DFT results

1. ScMnPt2 (P4/mmm): DFT-PBEsol N(E) within ~0.2 eV of E_F 0.423 states/eV per atom, average Fermi velocity 4.155 10⁵ m/s, spin polarisation near the Fermi level -86.19 %, maximum spin magnetic moment on a single atom 3.553 Bohr magnetons, orbital moment of the most magnetic element 0.038 Bohr magnetons
2. USn (I41/amd): optB86b-vdW N(E) within ~0.2 eV of E_F 2.306 states/eV per atom, average Fermi velocity 1.595 10⁵ m/s, spin polarisation near the Fermi level 60.52 %, maximum spin magnetic moment on a single atom 2.241 Bohr magnetons, E − E(P4/mmm) -25.14 meV/atom
3. Nb2Co3Cu (R-3m), (10-10) biaxial strain, ε_∥ = +2%, ε_⊥ = 0: MVS N(E) within ~0.2 eV of E_F 1.421 states/eV per atom
4. LuCo2As2 (I4/mmm): DFT-PBEsol (remark: without LO-TO splitting) highest Γ-point phonon frequency 309 1/cm